{"compound": "Fe4CoPt2Ni", "space_group": "#99", "system": "(110) face, 3.8 Å film", "method": "r2SCAN", "mean distance to the nearest neighbour [Å]": 2.460, "distance between the film's outermost nuclei [Å]": 2.136, "shortest distance between two atoms [Å]": 2.359}